Simulation summary

When O_i near the amorphous SiO2/amorphous InGaZnO4 interface, model 2 (host a-SiO2, depth from interface 2: 0.4 Å, bonded neighbors: 2 O at q = +2, 1 Si and 2 Zn at q = -2) is calculated with TASK (remark: one site in one model; includes a wider rearrangement of the stack; the defect moves or rebonds away from this site; not converged with the cell's size; the same calculation in HSE06 missed its lab check), the transition level above valence band of amorphous InGaZnO4 (-1/-2) is 1.09 eV.
When Zn_Al defect near the interface between amorphous Al2O3 and the amorphous InGaZnO4 beneath it (d = 0.0 Å from interface 1 into a-InGaZnO4, local coordination 5 × O) is calculated with TASK (remark: one site in one model; the glass itself may hold the carrier; involves a charge at which the stack's own anions bond to each other; the same calculation in HSE06 missed its lab check), the transition level above valence band of amorphous InGaZnO4 (+1/-1) is 0.35 eV.